Computed values

Calculations on Bi2IrTe5 (No. 12) with r2SCAN+rVV10 yield a computed band gap of 0.00 eV.
With DFT (r2SCAN), we obtain for GaZr2MoN5 (No. 1) a formation energy of -1.16 eV per atom.
With r2SCAN+rVV10, we obtain for ordered Hg0.5Zn0.5As2 (No. 5) an energy above competing phases of 48 meV/atom.
Calculations on YIn2N3 (No. 164) with DFT (r2SCAN) yield a volume of 13.3 Å³ per atom.
Calculations on K6Ag6BrF23 (No. 8) with an optimally tuned hybrid (PBE-based, with a spin-orbit correction) yield a computed excess of the least direct gap over the band gap, by the optimally tuned hybrid of 0.07 eV.
With isotropic Eliashberg theory in PBEsol, we obtain for Pd5B (No. 14) a superconducting temperature by isotropic Eliashberg theory of 0.0 K.
Experimentally, BiFeO3 (R3c) has a saturation magnetisation of 0.0013 T (298 K, approximate, epitaxial film of an antiferromagnet). Experimentally, BiFeO3 (perovskite, R3c) has an ordered moment of 3.7 μB (for Fe, neutron diffraction). Calculations on beta-BiFeO3 (Pnma) with r2SCAN+U yield a largest atomic moment of 3.95 μB, a magnetisation of 0.00 T and a lead of parallel spins over the best other order of -197 meV per magnetic atom.
With r2SCAN+rVV10, we obtain for MgAuInS2 (C2/m) a formation energy of -0.93 eV per atom.